First-principles data

Q: What does r2SCAN+rVV10 give for the etch step (*O)2SiF2 + HF(g) → (*O)SiF3 + *OH (HF breaking the Si-O back bond; once the site has reacted with 1 HF) on amorphous SiO$_{2}$ with an OH coverage of 4.1 nm⁻² (at a site where one Si atom starts bonded to F at 1.57, F at 1.57, O at 1.61, O at 1.61 Å, 1.45 nm² cell) (remark: one patch of a glass that a learned potential made; one site of one small amorphous model; the surface is metastable, as it has a lower form)?
A: The Bader charge of the reacting Si atom at the transition state is 3.37 e, the Bader charge of the reacting O atom at the transition state is -1.58 e, the Bader charge of the reacting F atom at the transition state is -0.79 e and the Bader charge of the reacting H atom at the transition state is 0.68 e.

Task: estimate the LAK on r2SCAN geometries result for a Zn atom (bonded to 5 O at 1.96 to 2.45 Å) in non-crystalline InGaZnO$_{4}$ (defect-free, quenched sample 6) (remark: such values missed their lab check; a learned potential made the glass).
Answer: quadrupole coupling C_Q of ⁶⁷Zn 25.1 MHz

Task: estimate the DFT (r2SCAN) result for an O atom (bonded to 1 In and 2 Ga; to 2 In and 2 Ga without the defect; 3.95 Å from the defect) at interstitial H (charge +1; as a hydroxyl; nearest metals Ga at 2.3 Å, Ga at 2.3 Å, Ga at 2.5 Å, Ga at 2.9 Å and In at 3.2 Å) in non-crystalline In-Ga oxide of metal composition In:Ga = 1:1 (remark: such values missed their lab check; a learned potential made the glass).
Answer: quadrupole coupling C_Q of ¹⁷O -3.57 MHz and field-gradient asymmetry η 0.63

Task: estimate the DFT (r2SCAN) result for a Sb dopant on a Co site (SbCo) in CaF2-type CoSi$_{2}$ (remark: not checked against measurements).
Answer: relaxation volume 20.7 Å³, slope of the formation energy with tensile biaxial strain in the (001) plane -204 meV/% and slope of the formation energy with tensile strain under uniaxial stress along [100] -64 meV/%

Task: estimate the PBE0-D3(BJ)/SMD//B3LYP-D4 result for the aqueous cleavage of the Si-N bond of Si(OH)3-N(SiH3)2 (a cluster model of silicon nitride) by water (helped by F⁻) (3 further explicit waters, etchant at 1 mol/L, direct path with no adduct) (remark: this method missed its lab check).
Answer: Gibbs energy of the reactant complex relative to the separated reactants (25 °C) -1.0 kJ/mol, Gibbs energy of the transition state relative to the separated reactants (Si-O forms, Si-N breaks and H transfer, 25 °C) 96.8 kJ/mol and Gibbs energy of the product complex relative to the separated reactants (25 °C) -27.4 kJ/mol

Q: What does r2SCAN+rVV10 give for one Zn atom on substrate-free monolayer 1H-WSe$_{2}$ with one vacant W site (where it lands from below) (remark: this method missed its lab check)?
A: The height above the sheet's mid-plane is 0.00 Å.

Q: What does transition-state theory on HSE06-D3(BJ)//r2SCAN+rVV10 give for the reaction [C4H12NSi]* + Mo(cht)(CO)3 → [C4H12NSi]Mo(cht)(CO)2* + CO (Mo(cht)(CO)3 = tricarbonyl(cycloheptatriene)molybdenum) at a full inhibitor layer of bis(dimethylamino)dimethylsilane (bound by SiMe2(NMe2)2 + H* → SiC4H12N* + C2H7N; 1.8 per nm²), less one molecule per cell, on amorphous Al$_{2}$O$_{3}$ with 7.2 OH/nm² (1.11 nm² cell, gas at 10 Pa) (remark: not checked against measurements; from a constrained structure, not a true saddle; one patch of a glass that a learned potential made; the constraint may raise the top; the slab has a lower form; with estimated vibrations)?
A: The log10 of the rate constant of the reaction from the adsorbed state in s⁻¹ (250 °C) is -5.3.

Task: estimate the rev-vdW-DF2 result for the reaction RuCl4(g) + Si2H6(g) → Ru(s) + 2 SiCl2(g) + 3 H2(g) (remark: this method missed its lab check, putting depositions too far uphill).
Answer: electronic reaction energy -2.43 eV, reaction free energy with each gas at 1 bar (200 °C) -4.35 eV, reaction free energy with each gas at 1 bar (300 °C) -4.71 eV and reaction free energy with each gas at 1 bar (400 °C) -5.07 eV